DFT results

The point defect In(Hf) in m-hafnium(IV) oxide (charge +1, spin 1, about C1 symmetry, nucleus: Hf with 7 O at 2.07 to 2.19 Å, 3.7 Å from the atom with the most spin) was studied in r2SCAN on HSE06 geometries (remark: a lower, rearranged state exists; the isotropic part lacks core polarization), where its isotropic ¹⁷⁷Hf hyperfine coupling a equals -10.8 MHz and its axial ¹⁷⁷Hf hyperfine coupling b (A∥ = a + 2b) equals 0.35 MHz.